First-principles data

Sr₂CaPd₄Ga₃ in #115 by r²SCAN → (ρλ)_max (worst transport axis) 21.5 ×10⁻¹⁶ Ω m²
ZrTa2AlC2 in P63/mmc by r²SCAN → V_zz at the C nucleus 0.24 ×10²¹ V/m², η of the EFG at C 0.00